Computed values

Calculations on rhombohedral sodium azide (+2% uniaxial deformation along [11-20]) with r²SCAN (remark: doubtful: the cells may differ in a second way, such as a distortion that only some of them made, so their differences needn't come from the stated change) yield a mean electron mass of 1.03 m_e.
With PBEsol, we obtain for rock-salt MgSe (Fm-3m) a mean electron mass of 0.28 m_e.
With PBE, we obtain for cubic calcium fluoride ((001) biaxial strain, ε∥ = -3%, ε⊥ = 0) a mean electron mass of 0.55 m_e.
With PBE, we obtain for rhombohedral aluminium carbide (at 5 GPa) a mean electron mass of 0.35 m_e.
With PBEsol, we obtain for InAlO3 (R3m, #160) (-1.2% (0001) biaxial strain) a mean electron mass of 0.27 m_e.
Calculations on ordered Ge0.5Si0.5C (P-4m2, #115) with r²SCAN yield a mean electron mass of 0.30 m_e.
With PBEsol, we obtain for antifluorite sodium selenide (at 2 GPa) a mean electron mass of 0.23 m_e.
With PBE, we obtain for rocksalt strontium sulphide (Fm-3m, #225) a mean electron mass of 0.41 m_e.
With PBEsol, we obtain for AlAs (aluminum arsenide) (at 2 GPa) a mean electron mass of 0.30 m_e. Experimentally, AlAs (zincblende, F-43m) at ambient pressure has an electron mass of 0.35 m_e (300 K).
Calculations on AlBNAs (R3m, #160) with mBJ yield a mean electron mass of 0.40 m_e.
Calculations on CdZnS2 (P-4m2) (at 1 GPa) with LDA yield a mean electron mass of 0.13 m_e.
Calculations on elpasolite cesium silver antimony chloride (+1.2% (111) biaxial strain) with WC yield a mean electron mass of 0.36 m_e.